Calculated properties

## Sn on In's site with added F near the interface of amorphous HfO2 on amorphous In2O3, 6.6 Å into the amorphous In2O3 from interface 1
TASK results
remark: one site in one model; the glass itself may hold the carrier; the passivant doesn't stay bonded at the defect; includes a wider rearrangement of the stack; involves a charge at which the stack's own anions bond to each other; the same calculation in HSE06 missed its lab check
(+2/0) charge transition level above the a-In2O3 VBM: 0.88 eV